SrCa2Au3 (Cmmm, no. 65) / r2SCAN / ε″ (interband, 3 eV) 8.3 / ε″ (interband, 5 eV) 5.5
Np4PuS5 (I4/m) / HSE06 / computed band gap Eg 0.0 eV
BaCo2Ge2 (I4/mmm, no. 139) / HSE06 / computed band gap Eg 0.0 eV
Na3In2GaO6 (C2/m, no. 12) / r2SCAN / first-neighbor distance r(Ga–O) 2.04 Å / first-neighbor distance r(In–O) 2.19 Å / first-neighbor distance r(Na–O) 2.36 Å